DFT results

| formula | space group | case | theory | remark | net spin magnetization integrated over the cell [Bohr magnetons] | maximum spin magnetic moment on a single atom [Bohr magnetons] |
|---|---|---|---|---|---|---|
| Al2B4N5As | R3 | neutral native B interstitial (B_i), periodic cell with 48 atoms | DFT (r2SCAN) | - | 1 | 0.141 |
| VOF | P4_12_12 | neutral F-site vacancy (v_F), periodic cell with 24 atoms | r2SCAN+rVV10 | - | 17 | 1.745 |
| Ba3SiO5 | I4/mcm | Lu atom occupying a Ba lattice site (Lu_Ba) (8-fold site), sublattice concentration 1/12 | DFT (LDA) | doubtful: the moment doesn't fit the electron count, so bands are partly filled on this k-mesh | 0.899 | 0.222 |
| cinnabar-phase CdTe | - | Ni atom occupying a Cd lattice site (Ni_Cd), sublattice concentration 1/12 | r2SCAN+rVV10 | - | 2 | 1.348 |